A random atom in a-InGaO (In:Ga = 3:1) (defect-free) was studied in LAK ΔSCF on r²SCAN geometries (remark: not checked against measurements; a learned potential made the glass), where its site-averaged In 3d CLS (8 sites, site BE minus mean In BE in the defect-free film) equals 0.01 eV, its lowest In 3d core-level shift among 8 sites, relative to the mean In 3d binding energy of the defect-free film equals -0.33 eV, its XPS binding-energy shift of In 3d from the indium average in the defect-free film (highest value among 8 sites) equals 0.36 eV, its 1σ width of the In 3d core-level shift (CLS) distribution for 8 sites equals 0.24 eV, its In 3d ⟨ΔE_b⟩ over the 5 sites with bonds to 5 O (zero at the mean In binding energy of the film without defects) equals 0.07 eV and its In 3d ⟨ΔE_b⟩ over the 3 sites with bonds to 6 O (zero at the mean In binding energy of the film without defects) equals -0.09 eV. the reaction Ti(C2H5)I3* + H* → TiI3* + C2H6* on Al-terminated Al3Ti(110) was studied in r²SCAN+rVV10//rev-vdW-DF2 (remark: the same calculation in rev-vdW-DF2 missed its lab check; may include the slab's own magnetism), where its ΔE‡ from the separately adsorbed reactants equals 1.01 eV. an antipolar o-HfO2 (100) film (Pbca, freestanding, 6 cation layers thick) (indexed on a 10.0 × 5.2 × 5.0 Å cell, with 2 × (O added as a peroxide) on each face per 26 Å² cell) was studied in r²SCAN+rVV10 (remark: not checked against measurements; rough), where its singlet-to-triplet excitation energy equals 3.3 eV. Within ωB97M-V//ωB97X-D3(BJ), electron-impact cracking of PO2Cl gas to POCl⁺ + O + 2e⁻ (remark: not checked against measurements) is found to have a 0 K thermochemical threshold energy of 15.82 eV. Within HSE06 at r²SCAN's lattice, the hydrogen–phosphorus complex (H(i)–P(Si)) in β-Si3N4 (charge 0, Cs symmetry) is found to have a H-N bond distance at the defect site of 1.004 Å and a H···N distance from the defect H atom to the nearest acceptor it points toward of 2.255 Å. outward migration of hydrogen at Ru(0001) (the most weakly bound atom of an adsorbed layer of 15.7 H atoms/nm² (9 per cell), with the others left on the surface, from its most stable site up to 2.15 Å deep to that on the surface) was studied in BEEF-vdW on rescaled rev-vdW-DF2 geometries (remark: not checked against measurements), where its ZPE-uncorrected overall barrier equals 0.08 eV. Within PBEsol, wurtzite AlN with Li on 4.17% of the cation sites and V on 4.17% of the cation sites (stress-free, one quasi-random Al44Li2V2N48 cell) (remark: the same calculation in r2SCAN+rVV10 missed its lab check) is found to have an electromechanical coupling coefficient k_t² of 8.6 %. the gas-phase reaction Zr(NiPr2)(OMe)3 → Zr(NHiPr)(OMe)3 + propene was studied in r²SCAN-D4//PBE0-D3(BJ) (remark: not checked against measurements), where its ΔrH(298 K) equals 70.2 kJ mol⁻¹. The (10-11) facet of Si2 Ta1 [P6422] (outer planes as cut: Si/Si/Si/Si at depths of 0.0/0.6/0.7/1.3 Å) was studied in optB88-vdW//rev-vdW-DF2 (remark: not checked against measurements), where its work function Φ equals 5.17 eV. Experimentally, Si2 Ta1 (P6222) has a work function of 4.71 eV (298 K). Within r²SCAN ΔSCF, the hydrogen–zinc complex (H(i)–Zn(In)) in c-In2O3 (charge 0, on the In site with 6 O at 2.13 to 2.23 Å, atom: O with 1 H at 1.01 Å, 3 In at 2.22 to 2.50 Å, 1 Zn at 2.38 Å and 1 O at 2.61 Å, 1.0 Å from the defect) (remark: such values missed their lab check) is found to have a binding-energy shift of the O 1s photoemission peak from its position in the defect-free material of 1.27 eV, an O 1s initial-state CLS vs. defect-free bulk of 0.70 eV and a screening contribution to the O 1s binding-energy shift with respect to the pristine crystal of 0.57 eV. The vacancy–nitrogen complex (V(In)–N(O)) in Ga1 In1 O4 Zn1 [P2/m] (with its cations ordered, in its lowest form at each charge) was studied in HSE06 (remark: the supercell may bias an open shell's anisotropy; its two charges lie on unlike sites or axes; not checked against measurements), where its (+1/0) charge transition level above the VBM at -1.5% hydrostatic volume change equals 2.327 eV, its Fermi level above E_V at which the stable charge state changes between +1 and 0, with +2% biaxial strain in the (001) plane equals 2.270 eV and its Fermi level above E_V at which the stable charge state changes between +1 and 0, at +1% strain under uniaxial stress along [100] equals 2.347 eV. Bis(ethylcyclopentadienyl)ruthenium adsorbed on a full inhibitor layer of methanethiol (bound by MeSH → CH3S* + ½ H2; 6.1 per nm²) on pristine Cu(111) (1.48 nm² cell) was studied in r²SCAN+rVV10, where its shortest distance from the molecule's H to an inhibitor's S equals 2.83 Å, its vertical distance of the precursor's Ru above the undisturbed layer's highest heavy atom equals 3.3 Å and its sum of the Bader net atomic charges over the adsorbed molecule equals 0.01 e.